DFT results

α-germanium(II) telluride (No. 160), nickel in an interstitial position | r²SCAN+rVV10 | shortest Ni–Ge bond length, q = 0: 2.32 Å